Calculations on the (100) surface of Co3Ni (Pmmn) (4.0 Å film) with PBEsol+SOC yield a γ_surf of 2.46 J/m².

With HSE06+D3(BJ), we obtain for a two-dimensional structure of In₂Ga₄Te₅Se (Cm) (1 layer) a calculated band-gap energy of 2.15 eV.

With r2SCAN+D3(BJ), we obtain for a neutral Ga interstitial in In3GaN4 (I-42m) (32-atom cell, from the pure elements) a formation enthalpy of 5.65 eV.

With PBEsol, we obtain for Rb₂PdBrCl₂I (Amm2) a bulk modulus B of 11 GPa.

With PBEsol, we obtain for the (001) face of WRu₁₂ (Im-3) (3.6 Å film) an E_vac − EF of 4.74 eV.

With r2SCAN, we obtain for the (110) face of TaPd (P4/mmm) (11.8 Å film) a DOS within ~0.2 eV of EF of 0.863 states/eV per atom.

Calculations on Y₄Ag₂InGa (R-3m) with r2SCAN yield a DOS within ~0.2 eV of EF of 0.642 states/eV per atom.

With PBEsol, we obtain for the (101) face of EuFe₂P₂ (I4/mmm) (3.5 Å film) a γ_surf of 1.96 J/m².

With r2SCAN+SOC, we obtain for a neutral Mg vacancy (site 1 of 2) in Mg2Y3 (P4/mmm) (40-atom cell, Y-rich) (remark: doubtful: it includes the strain energy of another functional's geometry) a formation enthalpy of 1.51 eV.

Calculations on Sn substituting for Se (site 2 of 3) in Cu2CdSiSe4 (Pmn21) (1 in 16) with r2SCAN yield a cell parameter a of 7.896 Å, a cell parameter along the b axis of 6.939 Å, a unit cell dimension c of 6.649 Å, an average distance from the dopant site to its 4 nearest neighbors of 2.623 Å and a relative variation of the volume per atom of 1.582 %.

Calculations on the (101) face of Ba₅CaMg₄ (P4/mmm) (8.4 Å film) with LDA yield a calculated band-gap energy of 0.00 eV.

With rMS-RPBEl, we obtain for CsTe₂O₆ (Fd-3m) a DOS within ~0.4 eV of EF of 0.059 states/eV per atom.

Calculations on neutral V_Sn (site 4 of 4) in Sn₄GeSi₇ (Cm) (36-atom cell) with LDA yield a DOS within ~0.4 eV of EF of 0.133 states/eV per atom.

Calculations on CdHg₂ZnTe₄ (P-4m2) with HSE06 yield a cell parameter a of 4.559 Å and a unit cell dimension c of 12.93 Å.

Calculations on the (010) face of In₄GaAs₃Sb₂ (Cm) (4.4 Å film) with r2SCAN yield a conduction band minimum below the vacuum level of 3.62 eV.

With r2SCAN, we obtain for Ni_Mn (site 2 of 3) in Mn₄CrO₈ (C2/m) (1 in 8) (remark: not the ground state) a DOS within ~0.4 eV of EF of 0.122 states/eV per atom, a spin polarization near EF of 25.02 %, a M_tot per cell of 33 μB and a maximum atom-resolved spin moment of 4.196 μB.